DFT results

| Crystal | Space group | System | Theory | Result |
|---|---|---|---|---|
| La3ScGe3 | P-6m2, No. 187 | Zr_Sc center, 1/4 substitution | PBE | density of states N(E) averaged over approximately EF ± 0.4 eV 0.722 states/eV per atom |
| Ta3CrSe8 | - | sheet | PBE | density of states N(E) averaged over approximately EF ± 0.4 eV 0.321 states/eV per atom; electron spin polarization in an energy window around EF -21.05 %; largest single-site spin moment (m_max) 2.311 μ_B |
| Hf2SSe2Te | P3m1 | - | r2SCAN+rVV10 | density of states N(E) averaged over approximately EF ± 0.4 eV 0.310 states/eV per atom |
| TiNb2TaC4 | P2/m | neutral Nb-on-Ta antisite, 32-atom cell | PBE | density of states N(E) averaged over approximately EF ± 0.4 eV 0.341 states/eV per atom |